Crystal & Symmetry & System & Method & Result \\
\hline
HfZrAu2Ga2 & P-6m2 & (10-10) surface, ending in 2 Ga over HfZr & r2SCAN & workfunction 4.8 eV \\
(100)-oriented La$_{4}$Ga$_{6}$O$_{15}$ surface & Ima2, #46 & top layer half a layer of O, then GaO$_{2}$, from the bulk band edges & HSE06 & ionization potential (IP) 6.6 eV \\